First-principles data

Task: estimate the PBEsol result for Sr3CaY2O6 (No. 8).
Answer: formation energy -2.88 eV/atom

Q: What does rVV10 give for Mg5AuZn2 (No. 140) (remark: doubtful: it includes the strain energy of another functional's geometry)?
A: The formation energy is -0.21 eV/atom.

Q: What does r2SCAN give for Fe6AlGa2B6 (No. 12)?
A: The formation energy is -0.21 eV/atom.

Q: What does r2SCAN+D3(BJ) give for H4Hg2N2BrCl (Pmm2)?
A: The formation energy is -0.42 eV/atom.

Task: estimate the HSE06 result for zirconium dioxide (ZrO2) (No. 12).
Answer: formation energy -3.59 eV/atom
As measured, ZrO2 (phase not stated) has a formation enthalpy of -1101 kJ/mol (298 K).

Q: What does LDA give for Ti8FeCoRh2 (I4/mmm) (remark: doubtful: it includes the strain energy of another functional's geometry)?
A: The formation energy is -0.47 eV/atom.

Q: What does r2SCAN-L give for UPt5 (No. 216) (remark: doubtful: it includes the strain energy of another functional's geometry)?
A: The formation energy is -0.55 eV/atom.

Q: What does r2SCAN give for CuAgB2F10 (P4)?
A: The formation energy is -2.38 eV/atom.

Q: What does r2SCAN give for DyNiIn2 (No. 63) (remark: doubtful: it includes the strain energy of another functional's geometry)?
A: The formation energy is -0.52 eV/atom.

Task: estimate the PBEsol result for Ti5MoMn6 (Immm).
Answer: formation energy -0.29 eV/atom

Task: estimate the r2SCAN result for VCd3Ga3 (No. 166).
Answer: formation energy 0.04 eV/atom

Q: What does HSE06 give for ZrCu2Ga (Fm-3m) (remark: doubtful: it includes the strain energy of another functional's geometry)?
A: The formation energy is -0.35 eV/atom.